Ba2Ca3Sb4 (#14) by r²SCAN+rVV10 => K/μ 1.47, longitudinal wave velocity 3.78 km s⁻¹, transverse acoustic velocity 2.26 km s⁻¹, average sound velocity 2.50 km s⁻¹, Debye temperature 230 K, κ_min 0.44 W/m·K